With rev-vdW-DF2, we obtain for the reaction WH2Cp2* + H* → WHCp2* + H2* on W(110) (remark: the barrier may be far too high, as the path may not begin at the reactant's lowest pose) a d(W–H) at the transition state for the bond being cleaved of 2.30 angstrom, an imaginary frequency of the transition state (magnitude, rigid slab) of 524 1/cm and a net Bader charge of the adsorbate at the transition state of -1.33 e.